Compound  Symmetry  Case  Method  Remark  Result
a shorted capacitor of tetragonal (P4mm) BaTiO3 (001) between V(001) electrodes  -  17 cation planes thick, ending in BaO, bcc V strained to fit the film, started as one domain, polarity named as it started  r²SCAN+rVV10  not checked against measurements; the electrode is strained by up to 5.9%; the film split into two opposed domains, so its polarization and field are only means; carriers spilled into the film in r2SCAN+rVV10, so barriers and fields reflect a pinned band edge, not the interface; rough, as the potential in the film isn't linear  Ez in the film (+z along the out-of-plane polarization) -0.1 MV/cm
amorphous 1:3:6 indium-gallium-zinc oxide  -  Zn atom (bonded to 4 O; 2.57 Å from the defect) at interstitial H (charge -1; as a hydroxyl; nearest metals Zn at 2.6 Å, Zn at 2.6 Å, Zn at 2.6 Å, Ga at 2.6 Å and Zn at 2.8 Å)  r²SCAN  not checked against measurements; a learned potential made the glass; it may ionize in a larger cell; metals trap two of the electrons, and in HSE06 such forms are almost never as stable as charge +1; includes a lasting rearrangement of the glass; without the cell's charged background, about 0.2 eV higher per unit of positive charge; with the core hole its sign may differ  Zn 1s binding energy shift in the initial-state approximation, relative to the Zn mean in the pristine film 0.51 eV; Zn 1s binding energy shift without final-state effects, relative to the same atom in the absence of the defect 0.05 eV
monoclinic ZrO2  P21/c  Ga on Zr's site next to Ti on Zr's site, charge 0, spin 1/2, about C1 symmetry, nucleus: O with 1 Ti at 2.08 Å and 3 Zr at 2.19 to 2.38 Å, 2.47 Å from the atom with the most spin  r²SCAN on HSE06 geometries  a lower, rearranged state exists; the sign means little, as η is near 1  ¹⁷O quadrupole coupling constant -1.81 MHz
water molecule added to amorphous indium–zinc oxide (In:Zn = 1:3), either intact or as two hydroxyl groups  -  Fermi level at the conduction band minimum, against water vapour  HSE06 (relaxed in HSE06)  a learned potential made the glass; not checked against measurements, and a related check on crystals missed; without dispersion  standard deviation over near-void sites of the q = 0 formation energy, incorporated as two hydroxyl groups 0.32 eV
V_P near the Al2O3/InP(001) interface with In termination  -  interface 1 (Al2O3 on the upper cation-terminated (001) face of InP), 8.0 Å into InP, bonded to 4 In  HSE  one site in one model  net spin magnetic moment in charge state 0 1 μB; shortest In···In separation across the vacancy, charge state 0 3.20 Å; largest Hirshfeld atomic magnetic moment, on In, in charge state 0 0.29 μB
Ge(111), with one Br on each top Ge atom  -  etch step (*Ge)2GeBr2 + HF(g) → (*Ge)GeBr2F + *GeH (HF breaking the Ge-Ge back bond; once the site has reacted with 1 Br2), 1.25 nm² cell  r²SCAN+rVV10  an adsorbed atom starts beneath the surface; includes the strain of a crowded layer; other bonds change too; the saddle covers only a later part of the step  zero-point vibrational energy correction to the reaction barrier from the path's starting geometry -0.12 eV; zero-point energy correction to the transition-state energy, relative to the separated reactants -0.09 eV
an O vacancy with added NH near the interface of orthorhombic Hf0.5Zr0.5O2(100) on amorphous SiO2  -  0.3 Å into the orthorhombic Hf0.5Zr0.5O2 from interface 1  HISS  one site in one model; a metastable level in HSE06; the passivant doesn't stay bonded at the defect; a nearby site is lower; a lower state of another sort isn't counted; includes a wider rearrangement of the stack; its depth differs with its charge; the same calculation in HSE06 missed its lab check  position of the +3/+2 level above the valence-band top of orthorhombic Hf0.5Zr0.5O2 2.85 eV
reaction Ru(cymene)(chd)* + O* → Ru(chd)* + cyclo[C(CH(CH3)2)CH(O)CHC(CH3)CHCH]* on Ru(0001) precovered with 5.0 O per nm²  -  1.59 nm² cell, chd: 1,3-cyclohexadiene, cymene: p-cymene  harmonic transition-state theory on rev-vdW-DF2  this method missed its lab check on clean surfaces' barriers; only an estimate, as no saddle converged; may be too fast, as any rise to the separated fragments isn't counted  log10 of the forward reaction rate per site in s⁻¹ at unit coverages and 200 °C -4.9; log10 of the forward reaction rate per site in s⁻¹ at unit coverages and 300 °C -1.9; log10 of the forward reaction rate per site in s⁻¹ at unit coverages and 400 °C 0.2